Computed values

1. amorphous ternary oxide containing indium and zinc in a mole ratio of 1 to 5, O atom (bonded to 1 In and 2 Zn; 1.76 Å from the defect) at interstitial H (charge +1; as a hydroxyl; nearest metals Zn at 2.2 Å, Zn at 2.4 Å, Zn at 2.4 Å, Zn at 2.7 Å and In at 2.7 Å): HSE06 on r2SCAN geometries (remark: such values missed their lab check; a learned potential made the glass; includes a lasting rearrangement of the glass) ¹⁷O quadrupolar coupling constant C_Q 4.05 MHz